Calculated properties

Sc2AlSnC (P4/mmm, No. 123) by r2SCAN -> formation energy -0.60 eV/atom